Computed values

r2SCAN+rVV10 run on Mg2MnCl6 (space group C2/m), spins alternating (001) planes finished: volumetric mass density = 2.646 g cm⁻³, average distance from each atom to its closest neighbor = 2.498 angstrom
HSE06 run on ZnO (space group P3m1), +3.6% biaxial strain in the (0001) plane finished: R(589 nm) = 12.15 %, n(589 nm) = 2.070, Im(ñ) at 589 nm = 0.001, n(193 nm) = 1.907, Im(ñ) at 193 nm = 0.373 [lab value: unstrained ZnO (phase not stated): refractive index = 2.01 (at 589 nm, hexagonal)]